First-principles data

* charge-compensated Y/Ti co-doped polar orthorhombic ZrO$_{2}$ (Pca2_1) with Y on 12.5% and Ti on 6.25% of cation sites and vacancies on 3.12% of O sites, cell relaxed to zero stress, single Zr$_{26}$Y$_{4}$Ti$_{2}$O$_{62}$ SQS, all units switched together through Pbcm, oxygen penetrating the cation planes: r²SCAN+rVV10 (remark: the polar phase is strongly distorted) volume per cation site (at the transition state) 34.06 Å³, calculated band gap (at the transition state) 3.42 eV
* layered hexagonal (held flat) Al0.75Sc0.25N with La on 8.33% of the cation sites, clamped to the wurtzite phase's (0001) plane at +2% biaxial strain, one quasi-random Al32Sc12La4N48 cell: r²SCAN+rVV10 volume per cation site 22.35 Å³, c/a ratio 1.363, mean in-plane stress (positive if tensile) -13.4 GPa
* Hf$_{0.5}$Zr$_{0.5}$O$_{2}$ (polar orthorhombic Pca2₁) doped with Gd on 6.25% of the cation sublattice and charge-balanced by vacancies on 1.56% of O sites, in-plane cell vectors of the polar phase's (111) plane scaled by +3% biaxial strain, own orientation of lowest energy, one special quasi-random Hf$_{15}$Zr$_{15}$Gd$_{2}$O$_{63}$ cell: r²SCAN+rVV10 volume per cation site 35.04 Å³, mean in-plane stress (positive if tensile) 8.1 GPa
* (Ca, Si) co-doped layered hexagonal AlN with 8.33% Ca and 8.33% Si on the cation sites, layers held flat, epitaxial constraint: wurtzite-phase (0001), biaxial strain -3%, single quasirandom configuration, Al$_{40}$Ca$_{4}$Si$_{4}$N$_{48}$: r²SCAN+rVV10 volume per cation site 22.05 Å³, c/a ratio 1.801, mean in-plane stress (positive if tensile) -14.3 GPa